DFT results

* Sc3Ru2Ir in P4/mmm, same cell size and shape as Sc3Ru2Ni: LDA density of states within about 0.2 eV of the Fermi energy 0.534 states/eV per atom
* delafossite AgInO2 in R-3m, [1-100] axis strained uniaxially by +1.2%: HSE06 lowest q = 0 optical phonon frequency ν_opt (minus sign if imaginary) 81.99 cm-1
* Ga7NP3As3 in R3m: PET-OMat-S+D3(BJ) (machine-learned potential) (remark: without LO-TO splitting) highest-frequency Γ mode without LO–TO splitting 569 cm-1
* Mn8FeCoGa2 in P-1: PBEsol (remark: doubtful) B0 190 GPa